## TlGaSSe [P3m1]
PBE+D3(BJ) results
density: 6.197 g/cm³
mean distance to the nearest neighbour: 2.544 Å
lattice constant a: 3.867 Å
lattice constant c: 15.93 Å
mean distance from the Tl site to its 4 nearest neighbours: 2.680 Å

## MgZnSi₂O₆ [Cm], ε_[010] = +1%, uniaxial
DFT (PBEsol) results
lattice constant a: 12.67 Å
lattice constant b: 2.927 Å
lattice constant c: 5.604 Å
density: 3.927 g/cm³
mean distance to the nearest neighbour: 1.708 Å
shortest distance from Si to its first shell of neighbours: 1.603 Å

## CsMnI3 [P63/mmc], +1% biaxial strain in the (0001) plane
DFT-LDA results
theoretical band gap: 1.94 eV

## HfTi₂V₂N₅ [Immm]
DFT (PBEsol) results
density of states within about 0.2 eV of the Fermi level: 0.629 states/eV per atom

## FeZnO₂ [C2/m]
revPBE results
remark: not the ground state
net moment: 0.00 μB/atom

## stannite Cu₂HgGeS₄ [I4̄2m], ε_biax = +1% in the (001) plane
DFT (PBEsol) results
energy relative to the unstrained cell: 0.875 meV/atom
mean in-plane stress, positive in tension: 0.784 GPa

## SnSi5Ge6 [Cm], +1% uniaxial strain along [010]
GFN1-xTB (tight binding) results
remark: doubtful: the gap is so narrow that the bands may be inverted
hole mass (harmonic mean over directions): 0.195 m_e

## Sn₂GeSi₇ [R3m], ε_biax = +3% in the (0001) plane
r2SCAN meta-GGA results
strain normal to the (0001) plane: -1.133 %